First-principles data

Q: What does HSEsol give for AuCsClF2 (C2/m) (remark: doubtful)?
A: The electron effective mass is 5.89 electron masses.